{"compound": "bare, siloxane-bridged (0001) surface of α-quartz SiO2", "system": "reaction MeOH → OMe* + H* (dissociative adsorption), 1.44 nm² supercell", "method": "rev-vdW-DF2//r²SCAN+rVV10", "remark": "r2SCAN+rVV10 missed its lab check on barriers; a higher saddle may lie on the way; may be largely strain; the saddle covers only part of the step; the saddle may be that of another motion", "E(TS) − E(adsorbed reactants) [eV]": 1.59, "relative energy of the TS (separated reactants = 0) [eV]": 1.36}
{"compound": "Si(100)-(2×1), with one H on each dimer atom, carrying the product of MoO2Br2 → MoOBr2(H)* + O* (with what it took from the surface in brackets)", "system": "reaction MoHOBr2* + H2 → MoH2OBr* + HBr, 1.18 nm² supercell", "method": "HSE06-D3(BJ)//r²SCAN+rVV10", "remark": "not checked against measurements", "E_TS − E_IS, with the adsorbed state as initial state (IS) [eV]": 0.78, "E_TS − E(separated reactants) [eV]": 0.69, "reaction energy from the separated reactants to the adsorbed products [eV]": 0.21, "ΔE, separated reactants → separated products [eV]": 0.51, "desorption energy E_des of the gas-phase product [eV]": 0.30}